Calculated properties

| crystal | symmetry | system | functional | remark | polycrystalline longitudinal sound velocity [km/s] | polycrystalline shear wave velocity [km/s] | Debye temperature from elastic constants [K] | lab value |
|---|---|---|---|---|---|---|---|---|
| GaP | R3̄m | - | DFT-PBE | - | 5.846 | 3.544 | 422.7 | GaP (F-43m): longitudinal speed of sound 6.32 km/s (298 K), transverse speed of sound 3.75 km/s, Debye temperature 446 K (300 K) |
| InGaAlP3 | Imm2 | - | DFT-PBE | - | 5.862 | 3.364 | 392.8 | - |
| NaCl-type GaAs | - | - | MACE-MPA-0 (machine-learned potential) | - | 4.383 | 2.365 | 294.7 | GaAs (F-43m): longitudinal speed of sound 5.24 km/s, transverse speed of sound 3.35 km/s (single crystal, 300 K, piezoelectrically active shear mode); GaAs (cubic, F-43m): Debye temperature 345 K (300 K) |
| HgSe | F4̄3m | fixed HgS cell | Stillinger-Weber (force field) | - | 3.251 | 1.434 | 164.5 | unstrained HgSe (F-43m): Debye temperature 151 K |
| NiTe₂ | Pa3̄ | - | PBE+D3(BJ) | - | 4.105 | 2.124 | 256.3 | - |
| fcc Fe | - | - | SevenNet-0 (machine-learned potential) | not the ground state | 3.526 | 2.491 | 365.4 | Fe (Im-3m): longitudinal speed of sound 5.9 km/s (298 K), transverse speed of sound 3.26 km/s; Fe (α, Im-3m): Debye temperature 470 K |
| rocksalt GeSe | Fm3̄m | - | DFT-r2SCAN | - | 4.739 | 2.932 | 342.6 | - |
| Al₃PAs₂ | Imm2 | - | DFT (LDA) | - | 6.423 | 3.653 | 434.7 | - |
| Sn₂Cu | Fm3̄m | - | PET-OMat-S (machine-learned potential) | - | 3.465 | 1.497 | 177.4 | - |
| In₂Ga₃N₅ | C2 | - | DFT-PBE | - | 6.317 | 3.505 | 490.1 | - |
| Ir₃MgN | Pm3̄m | - | PET-OMat-S (machine-learned potential) | - | 4.771 | 2.311 | 322.2 | - |
| B1 MgSe | - | - | PET-OMAD-S (machine-learned potential) | - | 5.307 | 3.157 | 382.1 | - |
| rock-salt HfC | Fm-3m | at 3 GPa | PET-OMAD-S (machine-learned potential) | - | 5.953 | 3.566 | 511.8 | HfC (NaCl type, Fm-3m) at ambient pressure: Debye temperature 552 K (from elastic constants) |
| antiperovskite Sc₃AlC | Pm3̄m | - | DFT-r2SCAN | - | 8.453 | 5.342 | 663.6 | - |
| B2 AlNi | Pm-3m | - | CHGNet 0.3.0 (machine-learned potential) | - | 5.657 | 1.952 | 288.4 | - |
| GaSb | - | fixed InSb cell | PW91 | - | 3.103 | 2.152 | 210.7 | unstrained GaSb (zincblende, F-43m): Debye temperature 266 K (300 K) |